{"formula": "EtCOOH adsorbed on bare monoclinic ZrO2(-111)", "case": "molecular adsorption, coverage 0.75 nm⁻²", "xc": "ωB97M-V//r²SCAN+rVV10", "remark": "at best metastable, as a reacted form is lower in r2SCAN+rVV10; a bond of the surface opens", "adsorption energy, defined as E(adsorbate/surface) − E(surface) − E(free adsorbate) [eV]": -1.98}
{"formula": "SiMe3Cl adsorbed on α-cristobalite SiO2(101) with 4.9 Si-H per nm²", "case": "molecular adsorption, coverage 0.61 nm⁻²", "xc": "RPBE-D3//r²SCAN+rVV10", "remark": "not checked against measurements", "adsorption energy, defined as E(adsorbate/surface) − E(surface) − E(free adsorbate) [eV]": -0.36}
{"formula": "C2H4 adsorbed on Si-terminated PtSi(011) (axes b < a < c) precovered with 15.8 Si per nm²", "case": "1.58 nm² cell", "xc": "RPBE//rev-vdW-DF2", "remark": "the same calculation in rev-vdW-DF2 missed its lab check on clean surfaces; the surface itself rearranges; the layer rearranges into a higher form than its reference, and a lower one may exist; the search may have missed a lower arrangement of the layer", "energy of adsorption (negative = exothermic) [eV]": -1.12, "ΔΔE_ads vs. clean surface (positive = weaker binding) [eV]": 0.20}
{"formula": "SiH3(NiPr2) on Si(110) whose top Si atoms each carry one H", "case": "molecular adsorption, coverage 0.80 nm⁻²", "xc": "ωB97M-V//r²SCAN+rVV10", "remark": "not checked against measurements", "adsorption energy, defined as E(adsorbate/surface) − E(surface) − E(free adsorbate) [eV]": -0.56}
{"formula": "aniline adsorbed on GaN(10-10), with one OH on each top Ga and one H on each top N", "case": "molecular adsorption, coverage 1.01 nm⁻²", "xc": "RPBE-D3//r²SCAN+rVV10", "remark": "not checked against measurements", "adsorption energy, defined as E(adsorbate/surface) − E(surface) − E(free adsorbate) [eV]": -0.68}
{"formula": "(benzene)(1,3-cyclohexadiene)ruthenium adsorbed on bare RuAl(110)", "case": "coverage 1.00 per nm², intact", "xc": "rev-vdW-DF2", "remark": "the same calculation in r2SCAN+rVV10 missed its lab check; partly dissociated, with a bond stretched by over 18%; at best metastable, as a reacted form is lower in r2SCAN+rVV10", "adsorption energy, defined as E(adsorbate/surface) − E(surface) − E(free adsorbate) [eV]": -2.86}
{"formula": "WF6* on N(CH3)2-precovered Si-terminated t-WSi2(112) (3.2 N(CH3)2 per nm²)", "case": "periodic surface cell of 1.24 square nanometres", "xc": "optB88-vdW//rev-vdW-DF2", "remark": "the same calculation in rev-vdW-DF2 missed its lab check on clean surfaces", "energy of adsorption (negative = exothermic) [eV]": -1.28, "ΔΔE_ads vs. clean surface (positive = weaker binding) [eV]": -0.15}
{"formula": "Cl2 on rutile TiO2(110) with a fluorinated surface of 5.2 terminal and 5.2 bridging F per nm²", "case": "molecular adsorption, coverage 0.87 nm⁻²", "xc": "r²SCAN+rVV10", "remark": "not checked against measurements; depends on the slab's thickness; the surface is metastable, as it has a lower form", "adsorption energy, defined as E(adsorbate/surface) − E(surface) − E(free adsorbate) [eV]": -0.27}